Si hopping along O-Si⁴⁺-O at a Si(001)/SiO2 interface, model B (around 1: Si-O-Si 123° and 150°) at -0.1% strain by HSE06 (CP2K, on a learned potential's structure) => migration barrier height ΔE_m 0 eV
As hop along Si(0)-Si(+1)-O (thick Si(001)/SiO2 interface, model G, entry #26, r(Si-Si) = 2.33 Å, θ(Si-O-Si) = 137°) by HSE06 => defect formation energy relative to the atom in c-Si 2.77 eV, reaction energy ΔE for the diffusion step -0.760 eV, migration barrier height ΔE_m 0.72 eV
O→Si⁴⁺→O hop of F around site 33 in a-SiO2 model E (net charge -1, Si-O-Si bond angles of 121° and 164°) by HSE06 (VASP, on relaxed structures, arrangements: 3, test path: True) => migration barrier height ΔE_m 2.37 eV
co-doped Σ3(112) W grain boundary in a 3-fold cell, with interstice 1 occupied by F, interstice 3 by Si and the tight-site W atom replaced by S by HSE06 (our DFT code, on a learned potential's structure, mesh ang: 32) => segregation energy normalized by the number of defects -0.54 eV
B dopant occupying Si site 2 in the film of an a-Ti0.33(Si,Ge)0.67-on-Si0.5Ge0.5 contact (coordination 2 Ti + 1 Ge + 2 Si, sample 2) by r2SCAN => volume change on adding the dopant -8.53 Å^3, residual energy following removal of the dopant impurity -0.00084 eV, absolute value of the volume change that persists after the dopant is removed 0.099 Å^3
Pt hopping along Si³⁺-O-Si³⁺ at a Si(110)/SiO2 interface, model B (across 28: Si-O-Si 139°) at +0.5% strain by HSE06 (CP2K, on relaxed structures) => defect formation energy relative to the atom in c-Si 2.76 eV
O* on strained Ir(111) (ε = -1.3%) by BEEF-vdW (VASP, free layers: 2, k points: 12, layers: 4, spin orbit: False) => adsorption energy E_ads of O at 1/4 monolayer -1.45 eV, ν_⊥(O) at 1/4 ML 487 cm⁻¹
Ga-doped a-Ti0.50Si0.50/Si contact sample 15 (dopant on Si site 3, layer 1, coordination: 2 Ti + 3 Si) by HSE06 (our DFT code, unrelaxed, k points: 2) => energy of segregation from the bulk -1.10 eV, n-SBH change 0.129 eV
Si0.5Ge0.5/amorphous Ti0.50(Si,Ge)0.50 interface (sample 7) with P in place of Si at site 1 of layer 4 (neighboring atoms: 3 Ge and 1 Si) by r2SCAN => volume change on adding the dopant -0.114 Å^3, residual energy following removal of the dopant impurity 0.00079 eV, absolute value of the volume change that persists after the dopant is removed 0.019 Å^3
O2 on adsorbate-free Nb(110) by BEEF-vdW (VASP) => activation barrier for dissociation of O2 0.00 eV, dissociative chemisorption energy ΔE_diss of O2 -9.37 eV, surface work function φ prior to O2 adsorption 4.71 eV
elementary Pb diffusion step along Si(+1)–O–Si(+4) at crossing 8 (135° Si–O–Si angle) of the model A Si(110)–SiO2 boundary by HSE06 (CP2K, on relaxed structures, mesh: 1) => reaction energy ΔE for the diffusion step 1.18 eV
oxygen on a monolayer of Rh on Pt(111), after 10 L of O2 at 450 K by kinetic Monte Carlo on the mean of r²SCAN and BEEF-vdW => atomic oxygen coverage Θ 0.47 ML
Cu Σ5(210) GB with S inserted into cavity 1 by r2SCAN => segregation energy normalized by the number of defects -1.25 eV, interfacial energy of the grain boundary -0.39 J/m^2, excess volume 1.34 Å
Σ5 (100) twist grain boundary in Cu with C at interstitial site 1 and substitutional S at the tight site by r2SCAN => segregation energy normalized by the number of defects -0.67 eV, excess volume 0.864 Å
Si¹⁺–Si³⁺–O diffusion pathway for boron in Si(001)/SiO2 interface model A (entry 6, d_Si–Si = 2.38 Å, θ_Si–O–Si = 134°) in the +1 charge state by HSE06 (CP2K, on a learned potential's structure) => migration barrier height ΔE_m 1.29 eV
(21-30) grain boundary in ruthenium doped interstitially with oxygen at position 1 by r²SCAN (our DFT code, on a learned potential's structure, coarse mesh) => segregation energy normalized by the number of defects -2.21 eV
a Σ11(113) grain boundary in Co with Si for its tight atom by PET-OMATPES (a learned potential) => segregation energy normalized by the number of defects 0 eV, interfacial energy of the grain boundary 0.59 J/m^2, excess volume 1.04 Å
Ge hopping along B(for Si⁰)-Si³⁺-O at a Si(001)/SiO2 interface, model A (entry 25: Si-Si 2.34 Å, Si-O-Si 140°) by r²SCAN (VASP, on a learned potential's structure, mesh: 2, spin orbit: False) => reaction energy ΔE for the diffusion step -0.450 eV
As-on-Si defect in atomic layer 4 (site 4, next to 4 Si atoms) of the Si/amorphous Ti0.50Si0.50 junction, sample 14 by r²SCAN (our DFT code, on VASP's structure) => energy of segregation from the bulk -0.31 eV, n-SBH change -0.450 eV
As for Si in the film (site 3, with 7 Ti and 2 Si as neighbours) at a contact of amorphous Ti0.50(Si,Ge)0.50 on Si0.5Ge0.5, sample 2 by r²SCAN (VASP, unrelaxed, k points: 4) => energy of segregation from the bulk -0.82 eV, n-SBH change -0.025 eV
Σ3(111) molybdenum grain boundary containing a compressed-site vacancy by r²SCAN (our DFT code, on a learned potential's structure, coarse mesh) => segregation energy normalized by the number of defects -3.28 eV, interfacial energy of the grain boundary 2.11 J/m^2
Σ = 9 (114) grain boundary in Mo with solute O in interstitial void 2 by r²SCAN (VASP, on a learned potential's structure, cutoff ev: 450, mesh ang: 32, semicore: True) => segregation energy normalized by the number of defects -1.81 eV
reaction between HF, CH3OH and F3Si–OSiF3 by CCSD(T) (Psi4, basis: jun-cc-pV(T+d)Z, threshold: 0.0005) => activation energy E_a -0.166 eV
P hopping along Si³⁺-O-Si³⁺ at a Si(001)/SiO2 interface, model B (across 6: Si-O-Si 137°) by HSE06 (CP2K, on relaxed structures, arrangements: 5, cutoff ry: 1200, force limit: 0.02) => defect formation energy relative to the atom in c-Si 3.82 eV
oxygen on a monolayer of Os on Rh on Os(0001) at +4% strain by the mean of r²SCAN and BEEF-vdW => adsorption energy E_ads of O at 1/4 monolayer -3.13 eV, ν_⊥(O) at 1/4 ML 443 cm⁻¹, energy change on swapping the surface and subsurface layers under oxygen -0.17 eV atom⁻¹
Al for Si in plane 3 (site 1, with 2 Ge and 2 Si as neighbours) at a contact of amorphous Ti0.50(Si,Ge)0.50 on Si0.5Ge0.5, sample 3 by HSE06 + SOC => energy of segregation from the bulk -0.71 eV, n-SBH change 0.242 eV
Σ5(310) boundary in molybdenum decorated with C in interstice 1, O in interstice 2 and N in place of the tight-site host atom by r²SCAN (our DFT code, on a learned potential's structure, mesh ang: 32) => segregation energy normalized by the number of defects -1.75 eV
oxygen adlayer formed by exposing Co(0001) to 10 langmuirs of O2 at 300 K by kinetic Monte Carlo on the mean of r²SCAN and BEEF-vdW (remark: a bulk oxide is more stable) => atomic oxygen coverage Θ 0.34 ML
oxygen on V(110) at +2% strain by r²SCAN (VASP, four layers) => differential adsorption energy of oxygen on going from 1/2 to 1 monolayer -4.00 eV
(21-30) Ru GB with C solute occupying the substitutional site with more free volume by r2SCAN => segregation energy normalized by the number of defects 1.15 eV, interfacial energy of the grain boundary 2.47 J/m^2, excess volume 0.763 Å, GB resistance-area product (RA) 1.000 fΩ m²
Cs diffusion hop along (NH)_O–Si⁴⁺–O in a-SiO2 model A (around site 116, ∠Si–O–Si = 154° and 141°) by r²SCAN (CP2K, relaxed, arrangements: 3) => reaction energy ΔE for the diffusion step 1.35 eV
C hopping along O-Hf(for Si⁴⁺)-NH(for O) at a Si(110)/SiO2 interface, model A (around 10: Si-O-Si 131° and 138°) by HSE06 => reaction energy ΔE for the diffusion step -1.97 eV